{"compound": "C₃₂H₂₈F₆N₈O₄Zn", "space_group": "P1̄", "system": "F vacancy defect, on the 2i (0.5, 1.0, 0.66) site", "method": "DD-RSH-CAM", "transition level above valence band (+1/0) [eV]": 1.94, "transition level below conduction band (+1/0) [eV]": 5.26, "transition level above valence band (0/-1) [eV]": 5.03, "transition level below conduction band (0/-1) [eV]": 2.17}
{"compound": "Hf₂Co₂Ir₂GaAl", "space_group": "P4̄m2", "system": "(001)-oriented surface, outermost layer half a plane of HfGa, subsurface CoIr", "method": "r²SCAN", "work function [eV]": 3.43}
{"compound": "YCrWO6", "space_group": "Pna21", "system": "(210) surface, ending in O (out of 7 O) over 3 O, O, YW, Cr, CrW, 6 O (out of 7 O) and O", "method": "r2SCAN+U", "surface energy [J/m²]": 1.30}
{"compound": "B-Ta₂O₅", "system": "interstitial Cr", "method": "r2SCAN with HSE06 band edges", "remark": "further charges may be stable", "unpaired electrons (charge +6)": 0.00, "unpaired electrons (charge +5)": 1, "unpaired electrons (charge +4)": 2, "unpaired electrons (charge +3)": 3, "unpaired electrons (charge +2)": 2, "unpaired electrons (charge +1)": 1}
{"compound": "RbI3", "space_group": "Pnma", "method": "r2SCAN+rVV10 with HSE06 band edges", "remark": "only lower bounds", "p type limit above valence band [eV]": 0.06}
{"compound": "SrAu₂O₄", "space_group": "I4₁/a", "system": "Y-for-Sr substitution, in equilibrium with the host's decomposition products", "method": "r2SCAN with HSE06 band edges", "remark": "further charges may be stable", "formation energy with Fermi level at valence band top (charge +1) [eV]": -0.72}
{"compound": "ZnAlSbTe", "space_group": "R3m", "system": "Fe-for-Zn substitution", "method": "HSE", "transition level above valence band (0/-1) [eV]": 1.47, "transition level below conduction band (0/-1) [eV]": 0.58}
{"compound": "Rb₄Zr₆CCl₁₈", "space_group": "C2/m", "system": "(010)-oriented surface, outermost layer Cl, subsurface 2 Cl, from the bulk band edges", "method": "r2SCAN+rVV10", "electron affinity [eV]": 3.46}
{"compound": "TiFeRhGa", "space_group": "F4̄3m", "system": "(110)-oriented surface, outermost layer TiFeRhGa, subsurface TiFeRhGa", "method": "r²SCAN", "tensile surface stress averaged over directions [N/m]": 0.9}
{"compound": "trigonal SbI₃", "system": "(101̄4)-oriented surface, outermost layer I (out of SbI₂), subsurface half a plane of I, SbI (out of SbI₂) and SbI₂", "method": "r2SCAN+rVV10", "outer atoms move out from slab middle (I) [Å]": 0.04}
{"compound": "ZrPtGa", "space_group": "P6̄2c", "system": "neutral Zr vacancy defect, μ_Zr at the Zr-rich limit", "method": "r²SCAN", "unrelaxed formation energy [eV]": 4.06, "change of net moment [μB]": 0.0}
{"compound": "rhombohedral LaAlO₃", "space_group": "R3̄c", "system": "Sr–Sr defect pair (Sr_La–Sr_La)", "method": "r²SCAN", "lowest energy found relative to the nearest pair (charge -2, 5.36 Å apart) [eV]": -0.01, "lowest energy found relative to the nearest pair (charge -2, 5.37 Å apart) [eV]": -0.01}
{"compound": "β-Ga₂O₃", "space_group": "C2/m", "system": "In–In defect pair (In_Ga–In_Ga)", "method": "HSE", "net spin moment (charge 0) [μB]": 0}
{"compound": "B1 MgO", "system": "interstitial Ni, in the growth limit that most favours this defect", "method": "r2SCAN with HSE06 band edges", "remark": "further charges may be stable", "formation energy with Fermi level at valence band top (charge +2) [eV]": 2.00, "formation energy with Fermi level at valence band top (charge +1) [eV]": 4.06, "formation energy with Fermi level at valence band top (charge 0) [eV]": 8.10}
{"compound": "YNiAl", "space_group": "P6̄2m", "system": "(112̄1)-oriented surface, outermost layer 2 Ni, subsurface 2 Y and, on the other side, outermost layer Al, subsurface Ni", "method": "r²SCAN", "mean surface energy [J/m²]": 1.40, "mean tensile surface stress averaged over directions [N/m]": 1.1}
{"compound": "Ba₃As₂P₄O₁₆", "space_group": "C2/c", "system": "C-for-O substitution, 8f (0.16, 0.43, 0.34), growth conditions giving the lowest defect formation energy", "method": "r2SCAN with HSE06 band edges", "formation energy with Fermi level at valence band top (charge +2) [eV]": 0.40, "formation energy with Fermi level at valence band top (charge +1) [eV]": 1.82, "formation energy with Fermi level at valence band top (charge 0) [eV]": 4.43, "formation energy with Fermi level at valence band top (charge -1) [eV]": 7.72, "formation energy with Fermi level at valence band top (charge -2) [eV]": 11.77}
{"compound": "RbBSe₃", "space_group": "P2₁/c", "system": "N-for-Se substitution, reduced coordinates (0.04, 0.69, 0.86), position 4e", "method": "r2SCAN+rVV10 with HSE06 band edges", "unpaired electrons (charge 0)": 1, "unpaired electrons (charge -1)": 0.00}
{"compound": "Ag₂GeO₃", "space_group": "P2₁2₁2₁", "system": "(011)-oriented surface, outermost layer Ag, subsurface half a plane of Ag and O, from the bulk band edges", "method": "r²SCAN", "ionization potential [eV]": 4.83}
{"compound": "orthorhombic CaZrO₃", "system": "O vacancy defect, 4c position, (x, y, z) = (0.46, 0.25, 0.61)", "method": "HSE", "remark": "further charges may be stable", "transition level above valence band (+2/+1) [eV]": 3.72, "transition level below conduction band (+2/+1) [eV]": 1.94, "transition level above valence band (+1/0) [eV]": 4.60, "transition level below conduction band (+1/0) [eV]": 1.06}
{"compound": "HfO2", "space_group": "Pca21", "system": "vacancy of Hf next to interstitial H", "method": "r²SCAN", "remark": "the host may rearrange around v_Hf–H_i(+1); v_Hf(0) can rearrange into a lower defect; the host may rearrange around v_Hf(0); v_Hf can rearrange into a lower defect", "binding energy (positive if they attract) (v_Hf(0) + H_i(+1) → v_Hf–H_i(+1)) [eV]": 1.34}
{"compound": "Ti₂RhIrAs₂", "space_group": "Pm", "system": "Ir vacancy defect, 1b position, fractional coordinates 0.69, 0.5, 0.56, optimal growth conditions for forming the defect", "method": "r2SCAN with HSE06 band edges", "formation energy with Fermi level at valence band top (charge +1) [eV]": 0.74}
{"compound": "BaSrHf₂O₆", "space_group": "I4̄2m", "system": "(001)-oriented surface, outermost layer BaSrO₂, subsurface Hf₂O₄, from the bulk band edges", "method": "HSE", "electron affinity [eV]": -0.68}
{"compound": "Ba₂MgIr", "space_group": "R3m", "method": "r2SCAN+rVV10", "exfoliation energy [meV/Å²]": 25.4, "exfoliation energy [meV/atom]": 115, "layer states at Fermi level [per eV per atom]": 0.43, "layer work function [eV]": 2.59, "layer thickness between outermost nuclei [Å]": 4.16}
{"compound": "pyrochlore Lu₂Ti₂O₇", "system": "(100)-oriented surface, outermost layer half a plane of Lu₂Ti₂, subsurface O", "method": "r²SCAN", "empty surface states below conduction bottom [eV]": 1.05, "tensile surface stress averaged over directions [N/m]": -3.6}
{"compound": "ScCoSi", "space_group": "Pnma", "method": "r²SCAN", "net magnetic moment [μB per atom]": 0.00}
{"compound": "CaCu₂O₄", "space_group": "I4₁/a", "method": "r²SCAN", "calculated least direct gap [eV]": 1.02}
{"compound": "BaSiO3", "space_group": "C2/c", "system": "(10-1) surface, ending in O over Ba, from the bulk band edges", "method": "r²SCAN", "electron affinity [eV]": 1.43}
{"compound": "CdSnF₆", "space_group": "R3̄", "system": "Sb-for-Sn substitution", "method": "HSE", "transition level above valence band (+1/0) [eV]": 5.32, "transition level below conduction band (+1/0) [eV]": 0.94, "transition level above valence band (0/-1) [eV]": 5.33, "transition level below conduction band (0/-1) [eV]": 0.92}
{"compound": "zircon-type ZrSiO₄", "system": "P-for-Si substitution", "method": "HSE", "remark": "some electrons of P_Si(-3) may be the host's own", "transition level above valence band (-1/-3) [eV]": 6.22, "transition level below conduction band (-1/-3) [eV]": 0.23}
{"compound": "In₂S₃", "space_group": "I4₁/amd", "system": "(001)-oriented surface, outermost layer 2 S, subsurface 2 In, 2 S and In, from the bulk band edges", "method": "HSE", "ionization potential [eV]": 6.69}
{"compound": "BaFeTeO₆", "space_group": "C2", "system": "(001)-oriented surface, outermost layer half a plane of Ba, subsurface O, from the bulk band edges", "method": "HSE", "ionization potential [eV]": 4.40}
{"compound": "Ag₂CdSnSeS₃", "space_group": "Cm", "system": "(111)-oriented surface, outermost layer Ag, subsurface S, from the bulk band edges", "method": "HSE", "ionization potential [eV]": 6.19}